Simulation summary

Ba2Ru2Ge2N [C2/m] by r2SCAN → perceptual lightness L* 70, color coordinate a* 3, CIELAB yellow-blue coordinate b* -2, CIELAB chroma 4